{"formula": "tetragonal Pt2CuAl", "sg": "P4/mmm", "case": "+3.6% uniaxial strain along [001], other dimensions held", "xc": "EAM (force field)", "remark": "doubtful: it relaxed to a cell whose proportions differ from the given one's by over 8%", "strain-induced change in total energy [meV/atom]": 14.05, "uniaxial stress (tension positive) [GPa]": 8.666}